{"compound": "Sn3GeS8", "system": "sheet", "method": "r2SCAN", "hole mass (harmonic mean over directions) [m_e]": 0.434}
{"compound": "Zr3NbC4", "space_group": "R-3m", "system": "+2.4% uniaxial strain along [1-100]", "method": "PBE", "volume [Å³ per atom]": 12.7}
{"compound": "tetragonal TiCoAl2", "space_group": "I4/mmm, tetragonal", "method": "r²SCAN+rVV10", "density of states within about 0.2 eV of the Fermi level [states/eV per atom]": 0.566, "mean Fermi velocity [10⁵ m/s]": 2.689, "spin polarisation near the Fermi level [%]": 54.61, "largest spin moment on one atom [μB]": 0.719}
{"compound": "monoclinic LuNbP2I2", "space_group": "Pm, monoclinic", "system": "+3% biaxial strain parallel to (100)", "method": "LDA", "mean electron effective mass [electron masses]": 1.07}
{"compound": "monoclinic ordered Mg0.5Zn0.5SiO3", "space_group": "Cm, monoclinic", "system": "+1.5% biaxial strain parallel to (100)", "method": "LDA", "volume [Å³ per atom]": 9.9}
{"compound": "monoclinic La2Lu2N3F3", "space_group": "Pm, monoclinic", "system": "+2% biaxial strain parallel to (001)", "method": "MACE-MPA-0 (machine-learned potential)", "energy relative to the unstrained cell [meV/atom]": 5.367, "mean in-plane stress, positive in tension [GPa]": 2.605}
{"compound": "rhombohedral TaWCN", "space_group": "R3m, rhombohedral", "system": "[0001] axis strained uniaxially by -1.5%", "method": "PET-MAD-S 1.6 (machine-learned potential)", "volume [Å³ per atom]": 10.7}
{"compound": "orthorhombic SrFe2ZrO6", "space_group": "Imm2, orthorhombic", "system": "-0.5% biaxial strain parallel to (001)", "method": "rigid-ion Morse (force field)", "volume [Å³ per atom]": 11.4}
{"compound": "orthorhombic CsRbMnF4", "space_group": "Pna2_1, orthorhombic", "method": "PBE+U", "formation energy [eV per atom]": -2.95}
{"compound": "orthorhombic ordered Ta0.5Nb0.5N", "space_group": "Imm2, orthorhombic", "system": "+3% biaxial strain parallel to (001)", "method": "PET-MAD-S 1.6 (machine-learned potential)", "volume [Å³ per atom]": 11.4}
{"compound": "L11 CuPt", "space_group": "R-3m, rhombohedral", "method": "PBE", "volume [Å³ per atom]": 14.0}
{"compound": "rhombohedral MgZn2In2O6", "space_group": "R3m, rhombohedral", "system": "+0.8% biaxial strain parallel to (0001)", "method": "PBE", "mean electron effective mass [electron masses]": 0.18}
{"compound": "tetragonal CaCuS2", "space_group": "P4/mmm, tetragonal", "method": "PBE", "density of states within about 0.2 eV of the Fermi level [states/eV per atom]": 0.271, "mean Fermi velocity [10⁵ m/s]": 6.791, "Drude plasma energy (mean over directions) [eV]": 4.369, "Drude plasma energy (in the basal plane) [eV]": 5.332, "Drude plasma energy (along c) [eV]": 0.636, "resistivity times mean free path, ρλ (mean over directions) [10⁻¹⁶ Ω m²]": 20.61}
{"compound": "rhombohedral ordered LiTa0.5Nb0.5O3", "space_group": "R-3, rhombohedral", "system": "[0001] axis strained uniaxially by +1.5%", "method": "HSE06@PBE", "computed band gap [eV]": 4.68}
{"compound": "TiO2-II", "space_group": "Pbcn, orthorhombic", "system": "-3% biaxial strain parallel to (010)", "experiment": "unstrained TiO2 (anatase, I41/amd): smallest direct gap 3.5 eV", "method": "GFN1-xTB (tight binding)", "computed smallest direct gap [eV]": 2.112}
{"compound": "tetragonal ordered CuFeAs0.5Sb0.5", "space_group": "P4mm, tetragonal", "method": "PET-OMat-S (machine-learned potential)", "shear modulus (Hill average) [GPa]": 38.26, "Young's modulus (Hill average) [GPa]": 101.0, "elastic constant C11 [GPa]": 142.8, "elastic constant C12 [GPa]": 93.06, "elastic constant C13 [GPa]": 50.88, "elastic constant C33 [GPa]": 167.0}